DFT results

| formula | space group | method | remark | result |
|---|---|---|---|---|
| HfPt₂Cu | P4/mmm, #123 | DFT-PBEsol | - | C13 171.2 GPa; C33 328.2 GPa; C44 52.76 GPa; intraband plasma frequency ωp (isotropic average) 4.239 eV; in-plane Drude plasma frequency 3.208 eV; ħω_p,c 5.772 eV |
| CsTl2I3 | P-3m1 | DFT (LDA) | - | C13 21.70 GPa; C33 26.69 GPa; C44 18.84 GPa; Poisson's ratio from the Hill-averaged bulk and shear moduli 0.346; polycrystalline longitudinal elastic wave velocity vl 2.352 km/s; transverse acoustic velocity vT in polycrystalline form 1.141 km/s |
| WRuNi2 | I-4m2 | hybrid DFT (HSE06) | - | C13 247.7 GPa; C33 437.4 GPa; C44 153.4 GPa; Poisson's ratio from the Hill-averaged bulk and shear moduli 0.321; polycrystalline longitudinal elastic wave velocity vl 5.835 km/s; transverse acoustic velocity vT in polycrystalline form 2.996 km/s |
| Mn5Al2 | R-3m | DFT-PBEsol | doubtful | C13 135.8 GPa; C33 383.5 GPa; C44 82.27 GPa; maximum atom-resolved spin moment 2.195 μ_B; Poisson's ratio from the Hill-averaged bulk and shear moduli 0.292; polycrystalline longitudinal elastic wave velocity vl 6.872 km/s |
| MgGa₂PbN₄ | I4̄2m, #121 | DFT-PBEsol | - | C13 115.8 GPa; C33 210.4 GPa; C44 98.98 GPa; Poisson's ratio from the Hill-averaged bulk and shear moduli 0.291; polycrystalline longitudinal elastic wave velocity vl 5.903 km/s; transverse acoustic velocity vT in polycrystalline form 3.203 km/s |
| Na₂AlGaTe₄ | I4̄2m, #121 | WC | - | C13 11.27 GPa; C33 77.24 GPa; C44 12.32 GPa; Poisson's ratio from the Hill-averaged bulk and shear moduli 0.323 |
| NbRuNiAl | P4mm, #99 | DFT-PBEsol | - | C13 186.7 GPa; C33 251.8 GPa; C44 89.50 GPa; Poisson's ratio from the Hill-averaged bulk and shear moduli 0.353; polycrystalline longitudinal elastic wave velocity vl 5.872 km/s; transverse acoustic velocity vT in polycrystalline form 2.798 km/s |
| InGa4AlP6 | P3m1 | HISS | - | C13 44.66 GPa; C33 192.1 GPa; C44 49.56 GPa; Poisson's ratio from the Hill-averaged bulk and shear moduli 0.246; Vickers hardness (empirical model) 8.495 GPa; polycrystalline longitudinal elastic wave velocity vl 6.444 km/s |
| BeCuP | R3̄m, #166 | DFT-PBEsol | - | C13 82.02 GPa; C33 198.6 GPa; C44 65.38 GPa; Poisson's ratio from the Hill-averaged bulk and shear moduli 0.303; polycrystalline longitudinal elastic wave velocity vl 6.628 km/s; transverse acoustic velocity vT in polycrystalline form 3.526 km/s |
| LiSbSe₂ | R3̄m, #166 | DFT-PBEsol | - | C13 25.27 GPa; C33 61.65 GPa; C44 24.62 GPa; Poisson's ratio from the Hill-averaged bulk and shear moduli 0.246; polycrystalline longitudinal elastic wave velocity vl 3.853 km/s; transverse acoustic velocity vT in polycrystalline form 2.236 km/s |
| VRu2Zn | P4/mmm | DFT-PBEsol | - | C13 197.8 GPa; C33 293.1 GPa; C44 96.46 GPa; intraband plasma frequency ωp (isotropic average) 4.883 eV; in-plane Drude plasma frequency 5.481 eV; ħω_p,c 3.383 eV |
| Cs₂KI₃ | P3̄m1, #164 | DFT-PBEsol | - | C13 9.05 GPa; C33 14.55 GPa; C44 8.71 GPa; Poisson's ratio from the Hill-averaged bulk and shear moduli 0.301; polycrystalline longitudinal elastic wave velocity vl 2.149 km/s; transverse acoustic velocity vT in polycrystalline form 1.146 km/s |
| Zn₅STe₄ | I4̄, #82 | DFT-PBEsol | - | C13 43.57 GPa; C33 76.81 GPa; C44 34.70 GPa; Poisson's ratio from the Hill-averaged bulk and shear moduli 0.296; polycrystalline longitudinal elastic wave velocity vl 4.003 km/s; transverse acoustic velocity vT in polycrystalline form 2.156 km/s |
| MnAg₃S₄ | I4̄2m, #121 | DFT-PBEsol | - | C13 66.13 GPa; C33 75.41 GPa; C44 12.66 GPa; maximum atom-resolved spin moment 1.892 μ_B; Poisson's ratio from the Hill-averaged bulk and shear moduli 0.428; polycrystalline longitudinal elastic wave velocity vl 4.120 km/s |
| Ca₂MgO₃ | P3̄m1, #164 | PBEsol+D3(BJ) | - | C13 71.58 GPa; C33 262.3 GPa; C44 99.77 GPa; Poisson's ratio from the Hill-averaged bulk and shear moduli 0.219; polycrystalline longitudinal elastic wave velocity vl 8.465 km/s; transverse acoustic velocity vT in polycrystalline form 5.079 km/s |
| BaVSbO₆ | P312, #149 | DFT-PBEsol | - | C13 51.07 GPa; C33 102.2 GPa; C44 32.43 GPa; Poisson's ratio from the Hill-averaged bulk and shear moduli 0.332; polycrystalline longitudinal elastic wave velocity vl 5.278 km/s; transverse acoustic velocity vT in polycrystalline form 2.644 km/s |
| PbCaS₂ | R3̄m, #166 | DFT-PBEsol | - | C13 45.27 GPa; C33 98.66 GPa; C44 48.76 GPa; Poisson's ratio from the Hill-averaged bulk and shear moduli 0.259; polycrystalline longitudinal elastic wave velocity vl 4.478 km/s; transverse acoustic velocity vT in polycrystalline form 2.556 km/s |
| BaIr2Ru | R3m | DFT-PBEsol | - | C13 16.78 GPa; C33 138.5 GPa; C44 12.84 GPa; Poisson's ratio from the Hill-averaged bulk and shear moduli 0.325 |
| AgCuNi₂O₄ | P6̄m2, #187 | DFT-PBEsol | - | C13 136.3 GPa; C33 442.3 GPa; C44 21.97 GPa; maximum atom-resolved spin moment 0.705 μ_B; Poisson's ratio from the Hill-averaged bulk and shear moduli 0.395; polycrystalline longitudinal elastic wave velocity vl 5.721 km/s |
| InSbCl₆ | P312, #149 | BEEF-vdW | - | C13 3.45 GPa; C33 17.48 GPa; C44 1.81 GPa; Poisson's ratio from the Hill-averaged bulk and shear moduli 0.333 |
| PtPd | P-6m2 | DFT-PBEsol | - | C13 170.6 GPa; C33 351.0 GPa; C44 32.45 GPa; Poisson's ratio from the Hill-averaged bulk and shear moduli 0.389; polycrystalline longitudinal elastic wave velocity vl 4.382 km/s; transverse acoustic velocity vT in polycrystalline form 1.871 km/s |
| TaIrRhZn | I-4m2 | hybrid DFT (HSE06) | - | C13 219.1 GPa; C33 372.4 GPa; C44 137.5 GPa; Poisson's ratio from the Hill-averaged bulk and shear moduli 0.314; polycrystalline longitudinal elastic wave velocity vl 5.132 km/s; transverse acoustic velocity vT in polycrystalline form 2.673 km/s |
| InY₂Ag | P4/mmm, #123 | hybrid DFT (HSE06) | - | C13 51.94 GPa; C33 99.09 GPa; C44 45.64 GPa; Poisson's ratio from the Hill-averaged bulk and shear moduli 0.274; polycrystalline longitudinal elastic wave velocity vl 4.118 km/s; transverse acoustic velocity vT in polycrystalline form 2.299 km/s |
| RbLi₂As | R3̄m, #166 | WC | - | C13 -0.47 GPa; C33 35.42 GPa; C44 4.80 GPa; Poisson's ratio from the Hill-averaged bulk and shear moduli 0.221 |
| CaLa₂HfO₆ | R3, #146 | DFT-PBEsol | - | C13 65.74 GPa; C33 125.1 GPa; C44 56.24 GPa; Poisson's ratio from the Hill-averaged bulk and shear moduli 0.285; polycrystalline longitudinal elastic wave velocity vl 5.309 km/s; transverse acoustic velocity vT in polycrystalline form 2.909 km/s |
| Mg2CdZnO4 | I-42m | DFT-PBEsol | - | C13 109.8 GPa; C33 132.5 GPa; C44 59.33 GPa; Poisson's ratio from the Hill-averaged bulk and shear moduli 0.367; polycrystalline longitudinal elastic wave velocity vl 5.964 km/s; transverse acoustic velocity vT in polycrystalline form 2.732 km/s |
| AgZrSe₂ | P3̄m1, #164 | optB88-vdW | - | C13 56.89 GPa; C33 99.85 GPa; C44 17.69 GPa; Poisson's ratio from the Hill-averaged bulk and shear moduli 0.361; polycrystalline longitudinal elastic wave velocity vl 3.895 km/s; transverse acoustic velocity vT in polycrystalline form 1.816 km/s |
| Cu₃VSe₃Te | R3m, #160 | DFT-PBEsol | - | C13 28.12 GPa; C33 69.79 GPa; C44 26.93 GPa; Poisson's ratio from the Hill-averaged bulk and shear moduli 0.258; polycrystalline longitudinal elastic wave velocity vl 3.522 km/s; transverse acoustic velocity vT in polycrystalline form 2.012 km/s |
| MgPt₂In | P4/mmm, #123 | DFT-PBEsol | - | C13 133.6 GPa; C33 221.4 GPa; C44 75.00 GPa; intraband plasma frequency ωp (isotropic average) 7.050 eV; in-plane Drude plasma frequency 5.878 eV; ħω_p,c 8.944 eV |
| Fe6SiGe2 | P-62m | DFT-PBEsol | - | C13 172.4 GPa; C33 192.8 GPa; C44 98.12 GPa; maximum atom-resolved spin moment 2.284 μ_B; Poisson's ratio from the Hill-averaged bulk and shear moduli 0.347; polycrystalline longitudinal elastic wave velocity vl 5.947 km/s |
| YCuOSe | P4/nmm, #129 | DFT-PBEsol | - | C13 62.24 GPa; C33 113.6 GPa; C44 31.07 GPa; Poisson's ratio from the Hill-averaged bulk and shear moduli 0.305; polycrystalline longitudinal elastic wave velocity vl 4.781 km/s; transverse acoustic velocity vT in polycrystalline form 2.530 km/s |
| ZnAl2SnAs4 | I-42m | DFT-PBEsol | - | C13 50.16 GPa; C33 97.46 GPa; C44 46.70 GPa; Poisson's ratio from the Hill-averaged bulk and shear moduli 0.272; polycrystalline longitudinal elastic wave velocity vl 4.944 km/s; transverse acoustic velocity vT in polycrystalline form 2.767 km/s |